Calculated properties

Within GGA-PBEsol, Zr3TiO8 (I-42m) is found to have a calculated band gap of 3.38 eV.

tetragonal SnMgO2 (P4/nmm) was studied in rev-vdW-DF2, where its hole mass (harmonic mean over directions) equals 1.099 m_e.

hexagonal Co3ZrB2 (P6/mmm) (under uniaxial strain of +1% in the [11-20] direction) was studied in GGA-PBEsol, where its density of states within about 0.2 eV of the Fermi level equals 0.545 states/eV per atom, its energy relative to the unstrained cell equals 0.880 meV/atom and its uniaxial stress, positive in tension equals 3.009 GPa.

Within r2SCAN+D3(BJ), Zn3Al2SnO8 (Cm) (on the lattice of Cd3Al2SnO8) (remark: doubtful) is found to have a hole mass (harmonic mean over directions) of 2.522 m_e.

Within SCAN, orthorhombic GeSiCSn (Pmm2) is found to have a density of states within about 0.2 eV of the Fermi level of 0.255 states/eV per atom and a mean Fermi velocity of 8.703 10⁵ m/s.

MoOS (P4/nmm) was studied in GGA-PBE, where its density of states within about 0.2 eV of the Fermi level equals 0.563 states/eV per atom.

trigonal MgGeN2 (P3m1) (under uniaxial strain of +1.6% in the [0001] direction) was studied in PBE+D3, where its energy relative to the unstrained cell equals 2.416 meV/atom and its uniaxial stress, positive in tension equals 4.089 GPa.

Within MACE-MPA-0+D3(BJ) (machine-learned potential), rhombohedral ordered Cd0.5Zn0.5SnO3 (R3) (remark: without LO-TO splitting) is found to have a highest zone-center phonon frequency of 603 cm⁻¹.